Simulation summary

compound, symmetry, system, method, remark, result
rhombohedral Mo3 Ta2 V1, "R-3m, No. 166", -, OFR2, doubtful: it includes the strain energy of another functional's geometry, TaV2–TaMo2 mixing energy (Fd-3m endmembers as reference) -63.77 meV atom⁻¹
Pt4NiCu4, I4/mmm, "(001) surface, 5.5 Å film", LDA, -, net magnetization 0.05 μB/atom
CdInGaGeN4, I-4, -, HSE06, -, calculated electronic band gap 1.79 eV
PdGa, P213, "(001) surface, 7.3 Å film", PBEsol, -, surface energy 1.30 J m-2
Ca3Zn2Si4, C2/m, "(110) surface, 7.7 Å film", r2SCAN+D4, -, surface energy 1.10 J m-2
tetragonal Cu1 Hf1 Zr2, "P4/mmm, No. 123", -, MACE-MPA-0 (machine-learned potential), -, B0 108 GPa
monoclinic Hg3 Mg1 S6 Zn2, "Cm, No. 8", "neutral missing S atom (v(S)) (next to 3 Hg and 1 Mg), supercell of 36 atoms", HSE06, -, mean outward NN displacement Δr around the defect -0.317 Å; displacement d_max of the most displaced host atom 0.940 Å
tetragonal Ag1 Cl3 Cs1, "I4/mmm, No. 139", "neutral C in an interstitial position (C(i)), supercell of 40 atoms", HSE06, -, DOS within ~0.4 eV of EF 0.219 states/eV per atom